clean copper (110) surface, ordered monolayer of the thiol C6H6S (R-SH → RS* + ½ H2, R = phenyl), 3.19 molecules per nm², 2 per cell; optB88-vdW on rev-vdW-DF2 geometries (remark: not checked against measurements; noisy by about 0.05 eV); WF of the uncoated surface 4.75 eV
clean iridium (111) surface, ordered monolayer of the alkyne C20H38 (R-C≡CH → RCC* + ½ H2, R = octadecyl), 5.24 molecules per nm², 1 per cell; optB88-vdW on rev-vdW-DF2 geometries (remark: not checked against measurements; noisy by about 0.05 eV); WF of the uncoated surface 5.77 eV
clean silver (111) surface, ordered monolayer of the thiol C11H25NS (R-SH → RS* + ½ H2, R = 11-aminoundecyl), 4.63 molecules per nm², 1 per cell; optB88-vdW on rev-vdW-DF2 geometries (remark: not checked against measurements; noisy by about 0.05 eV); WF of the uncoated surface 4.80 eV
unfunctionalized RuAl(110), ordered monolayer of the thiol C8H18S (R-SH → RS* + ½ H2, R = octyl), 5.32 molecules per nm², 2 per cell; optB88-vdW on rev-vdW-DF2 geometries (remark: not checked against measurements; r2SCAN+rVV10's magnetism here may be an artefact; noisy by about 0.05 eV); WF of the uncoated surface 4.91 eV